Simulation summary

Within PET-OMAD-S (machine-learned potential), HgAl2Te2Se2 [#1] is found to have a formation energy per atom of -0.5 eV/atom.
Rh3Cu [#139] was studied in PET-OMat-S (machine-learned potential), where its formation energy per atom equals 0.1 eV/atom.
Within SevenNet-0 (machine-learned potential), Sr2O5I [#5] is found to have a formation energy per atom of -1.8 eV/atom.
Within MACE-MPA-0 (machine-learned potential), TiV3ZnAlC2 [#8] is found to have a formation energy per atom of -0.5 eV/atom.
Within HSE06, Mg6Ir2Rh [P-3m1] (remark: doubtful: it includes the strain energy of another functional's geometry) is found to have a formation energy per atom of -0.4 eV/atom.
Within LDA, Sc2Pd [Fd-3m] (remark: doubtful: it includes the strain energy of another functional's geometry) is found to have a formation energy per atom of -0.6 eV/atom.
Within PET-OMat-S (machine-learned potential), Li2TlCl3 [Immm] is found to have a formation energy per atom of -1.7 eV/atom.
Bi2Sb2S3Se3 [#26] was studied in SevenNet-0+D3(BJ) (machine-learned potential), where its formation energy per atom equals -0.4 eV/atom.
Sr3CoC3P3 [#176] was studied in HSE06, where its formation energy per atom equals -0.1 eV/atom.
Within optB88-vdW, HfZrIrW3 [#160] is found to have a formation energy per atom of -0.3 eV/atom.
Ti6CN2O3 [#12] was studied in HSE06 (remark: doubtful: it includes the strain energy of another functional's geometry), where its formation energy per atom equals -2.1 eV/atom.
Within r2SCAN, MoPt5Cu4 [P4/mmm] is found to have a formation energy per atom of -0.2 eV/atom.